DFT results

Task: estimate the r2SCAN+rVV10 result for a gain peak (mostly the antisymmetric C-H stretch of CH3 bonded to Al) in the infrared difference spectrum (after less before, reacting groups only, field normal to the surface, 20 cm-1 line width) of the step O-SiMe3* + AlMe3 → O-AlMe2* + SiMe4 (earlier: SiMe3(NMe2) binds at O-H and loses NMe2 as HNMe2) on α-cristobalite SiO2(101) surface with 4.9 single silanol groups per nm² (1.6 nm² supercell) (remark: not checked against measurements; the product may have lower forms).
Answer: infrared intensity gained (per cell, as that of one line of the same height) 22 km/mol

Q: What does r2SCAN+rVV10 give for a gain peak (mostly the N-C stretch of CH2 bonded to C and N; the higher in wavenumber of 2 such) in the infrared difference spectrum (after less before, reacting groups only, field normal to the surface, 20 cm-1 line width) of the step Ge-H* + Hf(NEtMe)4 → Ge-Hf(NEtMe)3* + HNEtMe on Ge(100)-(2×1):H with one H bonded to each Ge of every dimer (1.3 nm² supercell) (remark: not checked against measurements; the product may have lower forms)?
A: The infrared intensity gained (per cell, as that of one line of the same height) is 15 km/mol.

Q: What does r2SCAN+rVV10 give for a gain peak (mostly the antisymmetric C-H stretch of CH3 bonded to N; the higher in wavenumber of 2 such) in the infrared difference spectrum (after less before, reacting groups only, field normal to the surface, 20 cm-1 line width) of the step HfCp(NMe2)3 → Hf(C5H5)(NMe2)2* + NMe2* on clean Si(100)-p(2×2) with buckled dimers (1.2 nm² supercell) (remark: not checked against measurements; the product may have lower forms)?
A: The infrared intensity gained (per cell, as that of one line of the same height) is 1.3 km/mol.

Task: estimate the r2SCAN+rVV10 result for a gain peak (mostly the O-H stretch of hydrogen-bonded OH bonded to Sn) in the infrared difference spectrum (after less before, reacting groups only, field normal to the surface, 20 cm-1 line width) of the step O-SnMe3* + H2O → O-SnMe2(OH)* + CH4 (earlier: SnMe4 binds at O-H and loses Me as CH4) on OH-terminated amorphous InGaZnO4 (6.9 OH nm⁻²) (1.2 nm² supercell) (remark: not checked against measurements; one small patch, and a learned potential made the glass; the product may have lower forms).
Answer: infrared intensity gained (per cell, as that of one line of the same height) 14 km/mol